Computed values

polar orthorhombic (Pca21) HfO2 with Ba on 6.25% of the cation sites and compensating vacancies on 3.12% of the O sites, (001) film at +2% biaxial strain, one quasi-random Hf30Ba2O62 cell, single domain, axis 1 the long one and 3 along the polarization as counted from fluorite / r2SCAN+rVV10 (remark: not checked against measurements) / second-order elastic constant C44: 83 GPa / second-order elastic constant C55: 61 GPa / second-order elastic constant C66: 86 GPa
vacuum-separated ZrO2 (100) slab containing 8 cation planes and constructed from the nonpolar orthorhombic structure (space group Pbcn), Miller indices referred to a 5.0 × 5.6 × 5.2 Å cell, clean surface / HSE06 on r2SCAN+rVV10 geometries (remark: not checked against measurements) / total energy of the corresponding bulk phase relative to the bulk m-phase (P21/c): 112.1 meV per cation
MgAg2Zn (space group Fm-3m), averaged over orientations, single crystal with fully diffuse surfaces / PBEsol + a Boltzmann size-effect model (remark: not checked against measurements; its bulk resistivity comes from a calculation that missed its lab check) / thin-film resistivity at 295 K and 5 nm thickness: 12.5 μΩ cm / thin-film resistivity at 295 K and 10 nm thickness: 8.80 μΩ cm / thin-film resistivity at 295 K and 20 nm thickness: 6.76 μΩ cm / thin-film resistivity at 295 K and 50 nm thickness: 5.47 μΩ cm
a shorted capacitor of tetragonal (P4mm) KNbO3 (001) between Pd(001) electrodes, 17 cation planes thick, ending in NbO2, fcc Pd strained to fit the film, abrupt single-domain model, at the interface that the polarization points away from / r2SCAN+rVV10 (remark: not checked against measurements) / number of contacts per unit area between film O and electrode Pd atoms: 12.7 per nm² / d_min(O_film–Pd_electrode): 2.19 Å / mean separation of film O and electrode Pd atoms in contact across the interface: 2.19 Å / number of contacts per unit area between film Nb and electrode Pd atoms: 25.4 per nm² / d_min(Nb_film–Pd_electrode): 3.00 Å / mean separation of film Nb and electrode Pd atoms in contact across the interface: 3.00 Å
H loss from cyclo[CH2CH2CH2CH2CH2CH]* to the surface, giving cyclo[CH2CH2CH2CH2CHCH]* + H*, on W(110) / harmonic transition-state theory on rev-vdW-DF2 (remark: this method missed its lab check on barriers) / log10 k_f(200 °C) in s⁻¹: 11.9 / log10 k_f(300 °C) in s⁻¹: 12.0 / log10 k_f(400 °C) in s⁻¹: 12.2 / log10(k_rev/s⁻¹) at 300 °C, per site at unit coverages: 3.5
amorphous Al2O3 with 7.2 OH per nm², MoCl5 adsorbed on a full inhibitor layer of pyrrole (bound by pyrrole + OH* → C4H4N* + H2O; 2.7 per nm²), 1.11 nm² cell / transition-state theory on rev-vdW-DF2//r2SCAN+rVV10 (remark: not checked against measurements; one patch of a glass that a learned potential made; the slab has a lower form; with estimated vibrations) / molecular desorption activation energy from the local Arrhenius slope at 400 °C: 1.14 eV / log10 of the rate constant for non-dissociative desorption in s⁻¹ at 250 °C: 8.4 / log10 of the rate constant for non-dissociative desorption in s⁻¹ at 400 °C: 10.9 / log10 of the rate constant for non-dissociative desorption in s⁻¹ at 550 °C: 12.4
reaction of the OH⁻ anion with Si(GeH3)(OH)2–GeH3 (model compound for SiGe) that cleaves the Si–Ge linkage in water, 3 added explicit waters, c(etchant) = 1 mol/L, along the associative path / r2SCAN-D4/SMD//B3LYP-D4 (remark: this method missed its lab check; ωB97M-V's barriers for Ge and SiGe are far above those from measured etch rates) / ΔG‡ at 25 °C (maximum rise in G from the reactants or any prior minimum): 52.0 kJ mol⁻¹ / log10 of the per-bond transition state theory rate in s⁻¹ at 25 °C in 1 M etchant: 3.7
PtAg3 (space group Pm-3m), r2SCAN-optimized geometry / r2SCAN + Boltzmann transport with a constant relaxation time (remark: this method missed its lab check on Hall coefficients for a constant mean free path) / ordinary low-field Hall coefficient R_H at 295 K (negative for electrons): -1.07 ×10⁻¹⁰ m³/C
anatase TiO2 with 2 Ga for Ti and 1 O vacancy in 12 formula units, lowest arrangement found, stress-free, space group C2/m / HSE06 on r2SCAN+rVV10 geometries (remark: not checked against measurements) / theoretical bandgap: 4.22 eV
α-quartz SiO2 (space group P3221), B on Si's site next to C on O's site, charge -1, spin 1, about C1 symmetry, nucleus: O with 1 B at 1.47 Å and 1 Si at 1.58 Å, 2.53 Å from the atom with the most spin / r2SCAN on HSE06 geometries (remark: in a test radical the isotropic part was over 25% off the all-electron value) / ¹⁷O isotropic hyperfine coupling constant: -2.36 MHz / oxygen-17 anisotropic hyperfine constant b, defined by A∥ = a + 2b: -2.27 MHz
0.25 ML O(hcp)/Ru(0001)-(2×2), surface Ru atom (bonded to 9 Ru, and to N of the adsorbate; 1.1 Å below the adsorbate-free surface's top heavy atom) beside intact adsorbed NMe3, areal coverage of 0.99 per square nanometer / RPBE ΔSCF on r2SCAN+rVV10 geometries (remark: its lab check passed, but had no case like this) / Ru 3d5/2 core-level binding energy relative to E_F (calibrated against one experimental peak): 279.64 eV / Ru 3d5/2 chemical shift referenced to the substrate's own Ru 3d5/2 line: -0.36 eV
free-standing (001) slab of polar orthorhombic (Pca21) Hf0.5Zr0.5O2 with 6 cation layers, polar axis c, Hf and Zr in alternate planes, in-plane lattice relaxed, with areas as cut, with 1 × (OH⁻ added on the positive face and H⁺ added on the negative face) per 26 Å² cell / r2SCAN on r2SCAN+rVV10 geometries (remark: not checked against measurements) / γ_surf (mean of both faces, relative to the crystal and free H2O at 0 K): 1.24 J m-2 / E_rel w.r.t. monoclinic P21/c bulk and H2O(g) at 0 K: 396.4 meV per cation / total energy of the corresponding bulk phase relative to the bulk m-phase (P21/c): 55.3 meV per cation